First-principles data

According to transition-state theory on HSE06-D3(BJ)//r²SCAN+rVV10, the etch step (*O)2SiF(OH) + HF(g) + NH3(g) → (*O)SiF2(OH) + *OH + NH3(g) (HF breaking the Si-O back bond, with NH3 as the proton's relay) on SiO2(0001) (α-quartz) with a surface hydroxyl density of 9.7 nm⁻² in the form of geminal silanols (surface unit cell of 1.44 nm²) (remark: r2SCAN+rVV10 missed its lab check on barriers) has a log10 k_ads→TS (s⁻¹) at 25 °C, adsorbed state as reactant of -8.6, a log10 k_ads→TS (s⁻¹) at 250 °C, adsorbed state as reactant of 0.5 and a log10 k_ads→TS (s⁻¹) at 600 °C, adsorbed state as reactant of 5.4.
At the transition-state theory on rev-vdW-DF2//r²SCAN+rVV10 level, the etch step (*Ge)2(*GeH)Ge(NH2) + HCl(g) → (*Ge)2GeCl(NH2) + *GeH2 (HCl breaking the Ge-Ge dimer bond) on Ge(100)(2×1) with two H atoms per dimer (one on each Ge) (1.28 nm² supercell) (remark: r2SCAN+rVV10 missed its lab check on barriers; a higher saddle may lie on the way; a proton is already shared or passed in the adsorbed state) shows a log10 of the elementary-step rate constant in s⁻¹ from the adsorbed state at T = 25 °C of -12.5, a log10 of the elementary-step rate constant in s⁻¹ from the adsorbed state at T = 250 °C of -1.4 and a log10 of the elementary-step rate constant in s⁻¹ from the adsorbed state at T = 600 °C of 4.7.